DFT results

Formula & Symmetry & Theory & Result \\
\hline
HfAs$_2$O$_7$ & No. 15 & r2SCAN + SOC & spin splitting of the valence band 0.00 meV; linear-in-k valence-band spin-splitting parameter 0.00 eV Å; conduction-electron spin splitting 0.00 meV; spin-splitting coefficient α for conduction electrons 0.00 eV Å \\
RbNi2Te3 & P-3m1 & r2SCAN+rVV10 & mean atoms-in-molecules (AIM) basin volume for Rb 28.9 Å3; mean atoms-in-molecules (AIM) basin volume for Ni 15.0 Å3; mean atoms-in-molecules (AIM) basin volume for Te 37.4 Å3 \\
Sr$_2$BiTaO$_6$ & No. 12 & DFT-HSE06 & calculated band gap 3.42 eV \\
ZrTiZn$_4$ & No. 216 & DFT-r2SCAN & slope of ln(magnetic moment) vs. ln(volume) 0.33; modulus of hydrostatic compression 115 GPa \\